Computed values

Task: estimate the PBE result for Al7P3As4 [C2] (-1% biaxial strain in the (001) plane) (remark: doubtful).
Answer: CBM effective mass 0.33 m₀

Q: What does mBJ give for cadmium zinc selenide (Cd4ZnSe5) [I-4m2, #119] (+0.8% axial strain in the [001] direction)?
A: The CBM effective mass is 0.17 m₀.

Task: estimate the r²SCAN+rVV10 result for YScN2 [P3m1].
Answer: CBM effective mass 0.20 m₀

Task: estimate the PBE result for yttrium scandium gallium nitride (YScGaN3) [P3m1, #156].
Answer: CBM effective mass 0.36 m₀

Task: estimate the PBE result for AgAlTe2 [I-42d] (+1.6% biaxial strain in the (001) plane, other dimensions held).
Answer: CBM effective mass 0.10 m₀

Task: estimate the PBEsol result for Cu1 O1 S1 Y1 [P-6m2, #187] (remark: doubtful).
Answer: CBM effective mass 0.89 m₀

Q: What does GLLB-SC give for silica [C2/c, #15] (-2.25% axial strain in the [100] direction)?
A: The CBM effective mass is 0.58 m₀.
In the lab, SiO2 (amorphous) shows an electron mass of 0.5 m_e (film, tunnelling effective mass, thermally grown thin oxide, Fowler-Nordheim tunnelling).

Task: estimate the WC result for yttrium aluminum nitride (YAlN2) [R-3m, #166].
Answer: CBM effective mass 0.31 m₀

Task: estimate the revPBE result for HfSiC2 [P3m1].
Answer: CBM effective mass 0.75 m₀

Q: What does PBEsol give for Ge1 N4 Sn2 [Pm, #6] (remark: doubtful: the gap is so narrow that the bands may be inverted)?
A: The CBM effective mass is 0.12 m₀.

Task: estimate the PBEsol result for hafnium titanium oxide (Hf2TiO6) [P-3m1, #164].
Answer: CBM effective mass 1.82 m₀

Q: What does GFN1-xTB (tight binding) give for Ge1 Si5 [Pmma, #51] (external pressure of 4.5 GPa)?
A: The CBM effective mass is 0.33 m₀.

Q: What does WC give for Pb2ZrTiO6 [R3m]?
A: The CBM effective mass is 1.18 m₀.

Task: estimate the r2SCAN result for indium gallium aluminum oxide (InGaAl2O6) [R3, #146].
Answer: CBM effective mass 0.32 m₀

Q: What does PBE give for yttrium magnesium zirconium oxide (Y2MgZrO6) [P2_1/c, #14] (in the Y2CdZrO6 lattice)?
A: The CBM effective mass is 1.20 m₀.

Task: estimate the LDA result for Ge2 N4 Si1 [Cc, #9].
Answer: CBM effective mass 0.33 m₀

Q: What does LAK give for As2 Ga5 P2 Sb1 [R3m, #160]?
A: The CBM effective mass is 0.17 m₀.

Task: estimate the PBEsol result for 21R-SiC [R3m] (+1.6% biaxial strain in the (10-10) plane).
Answer: CBM effective mass 0.45 m₀
Experiment gives unstrained SiC (alpha, wurtzite, P63mc) an electron mass of 0.6 m_e (300 K).

Task: estimate the r²SCAN+rVV10 result for baddeleyite-type NbNO ((001)-plane biaxial strain: +3%) (remark: doubtful).
Answer: CBM effective mass 1.41 m₀

Q: What does PBE give for calcium lead fluoride (Ca2PbF6) [P-3m1, #164]?
A: The CBM effective mass is 0.75 m₀.

Task: estimate the PBE result for Ba3Ti2ZrO9 [Cmmm] (-0.8% biaxial strain in the (001) plane).
Answer: CBM effective mass 0.67 m₀

Q: What does GFN1-xTB (tight binding) give for 4H-silicon ((11-20)-plane biaxial strain: +2%)?
A: The CBM effective mass is 0.38 m₀.
In the lab, unstrained Si (phase not stated) shows an electron mass of 0.19 m_e (smallest effective mass).

Q: What does PBE give for cubic perovskite barium zirconate ([001]–[110] shear strain: +2.25%)?
A: The CBM effective mass is 0.50 m₀.

Q: What does r2SCAN give for Mg2 S1 Se1 [P4/mmm, #123]?
A: The CBM effective mass is 0.32 m₀.